Calculated properties

At the scalar-relativistic ωB97M-V level, a neutral Se atom interacting with a neutral Au atom in vacuum (lowest state found, head-on (180° c.m. scattering), c.m. energies) (remark: not checked against measurements) shows a minimum approach distance at an energy of 1 eV of 1.853 angstrom, a minimum approach distance at an energy of 3 eV of 1.773 angstrom, a minimum approach distance at an energy of 10 eV of 1.616 angstrom, a minimum approach distance at an energy of 30 eV of 1.415 angstrom, a minimum approach distance at an energy of 100 eV of 1.165 angstrom and a minimum approach distance at an energy of 300 eV of 0.935 angstrom.